DFT results

formula, case, theory, remark, result
Ir(100) slab with a SiF adsorbate layer, in-plane cell area 1.19 nm², optB88-vdW//rev-vdW-DF2, -, "coverage-dependent average formation energy per adsorbate, θ = 11.8 nm⁻², relative to HF, SiH4 and H2 in the gas phase -3.18 eV"
adlayer of ZrCp on Al-terminated D023-ZrAl3(110), in-plane cell area 1.47 nm², RPBE//rev-vdW-DF2, "not checked against measurements; a forced packing, past saturation", "ΔE_f per adsorbate at 4.8 nm^-2 vs. Zr(s), CH4(g), H2(g), mean 6.03 eV; ΔE_f per adsorbate at 5.4 nm^-2 vs. Zr(s), CH4(g), H2(g), mean 6.53 eV"
an adlayer of NH2 on Al-terminated Ni2Al3(10-11), 1.21 nm² cell, rev-vdW-DF2, not checked against measurements, "integral formation energy per adsorbate at 0.8 nm⁻², NH3(g)/H2(g) references -1.64 eV; integral formation energy per adsorbate at 4.1 nm⁻², NH3(g)/H2(g) references -1.36 eV; integral formation energy per adsorbate at 5.8 nm⁻², NH3(g)/H2(g) references -1.19 eV; integral formation energy per adsorbate at 8.3 nm⁻², NH3(g)/H2(g) references -1.08 eV; integral formation energy per adsorbate at 9.9 nm⁻², NH3(g)/H2(g) references -0.99 eV"
atomic Cl adlayer on Al-terminated NiAl(100), in-plane cell area 1.0 nm², rev-vdW-DF2, not checked against measurements, "E_f per adsorbate at 1.0 nm⁻² (average, referenced to Cl2(g)) -2.90 eV; E_f per adsorbate at 3.0 nm⁻² (average, referenced to Cl2(g)) -2.89 eV; E_f per adsorbate at 5.0 nm⁻² (average, referenced to Cl2(g)) -2.86 eV; E_f per adsorbate at 7.0 nm⁻² (average, referenced to Cl2(g)) -2.81 eV; E_f per adsorbate at 8.0 nm⁻² (average, referenced to Cl2(g)) -2.77 eV; E_f per adsorbate at 9.0 nm⁻² (average, referenced to Cl2(g)) -2.73 eV"
adlayer of CHC on Al/Cu-terminated η2-CuAl(001) (axes b < c < a), in-plane cell area 1.23 nm², RPBE//rev-vdW-DF2, not checked against measurements, "integral formation energy per adsorbate at 0.8 nm⁻², CH4(g)/H2(g) references 4.02 eV"
adlayer of Me-amd on Al/Cu-terminated θ-CuAl2(101), "1.41 nm² cell, Me-amd: N,N'-dimethylacetamidinate", optB88-vdW//rev-vdW-DF2, not checked against measurements; the surface itself rearranges; at best metastable in rev-vdW-DF2, "coverage-dependent average formation energy per adsorbate, θ = 3.6 nm⁻², relative to CH4, NH3 and H2 in the gas phase 2.96 eV"